Calculated properties

Calculations on Cs2Te (Fm-3m) with the learned potential PET-MAD yield a ΔE_MLIP (lowest alternative structure found minus the crystal, both MLIP-relaxed only) of 13 meV/atom.

Calculations on Eu2O(O2)2 (P-3m1) with the learned potential PET-OMATPES yield a ΔE_MLIP (lowest alternative structure found minus the crystal, both MLIP-relaxed only) of -322 meV/atom.